Calculated properties

ordered K0.5Na0.5PbBr3 (space group No. 146), uniaxial strain ∥ [1-100]: +0.8%
functional: GGA-PBEsol
lowest optical phonon at the zone centre (negative if imaginary): 36.99 cm⁻¹
mean electronic relative permittivity: 4.248
long-wavelength refractive index (mean over directions): 2.061

InGaS3 (space group No. 36), under biaxial strain of +0.75% in the (010) plane
functional: PET-OMat-S+D3(BJ) (machine-learned potential)
lowest optical phonon at the zone centre (negative if imaginary): 40.01 cm⁻¹

Sr2Ru2NiIrAs4 (space group No. 21), under biaxial strain of -2.4% in the (010) plane
functional: GGA-PBEsol
lowest optical phonon at the zone centre (negative if imaginary): 28.95 cm⁻¹

RbCsAg3AuP2 (space group Cm)
functional: r²SCAN
lowest optical phonon at the zone centre (negative if imaginary): 32.72 cm⁻¹

Ni2AuSn (space group No. 225)
functional: GGA-PBEsol
lowest optical phonon at the zone centre (negative if imaginary): 135.3 cm⁻¹

SnGe5Se5Te (space group No. 156), external pressure of 1.5 GPa
functional: GGA-PBEsol
lowest optical phonon at the zone centre (negative if imaginary): 38.61 cm⁻¹

Mg2SiO4 (space group No. 227), uniaxial strain ∥ [111]: +1.5%
functional: GGA-PBEsol
lowest optical phonon at the zone centre (negative if imaginary): 197.3 cm⁻¹
mean lattice thermal conductivity at 300 K: 28.48 W/(m K)
lattice thermal conductivity across the c axis at 300 K: 28.66 W/(m K)
lattice thermal conductivity along the c axis at 300 K: 28.13 W/(m K)
mean lattice thermal conductivity at 300 K with a single isotope of each element: 29.25 W/(m K)
experimental value: unstrained Mg2SiO4 (forsterite, Pnma): thermal conductivity = 3.3 W/(m K) (ceramic), thermal conductivity = 5.12 W/(m K) (average over directions), thermal conductivity = 3 W/(m K) (ceramic, 298 K)

PdTeO4 (space group No. 15)
functional: PET-OMAD-S (machine-learned potential)
lowest optical phonon at the zone centre (negative if imaginary): 98.96 cm⁻¹